Calculated properties

## C2HfSi (P3m1)
PW91 results
remark: doubtful
hole mass (harmonic mean over directions): 1.146 m_e